First-principles data

At the DFT-r2SCAN level, Tl3LiO4 (space group I-42m) shows a V/N of 16.5 Å3/atom.

According to DFT-r2SCAN, Na2PbInF8 (space group Pmmm) has a V/N of 12.9 Å3/atom.

According to r2SCAN+U, LiVS2O8 (space group P1) has a V/N of 12.4 Å3/atom.

At the r2SCAN+rVV10 level, ZrCaSb (space group P4/nmm) shows a V/N of 26.5 Å3/atom.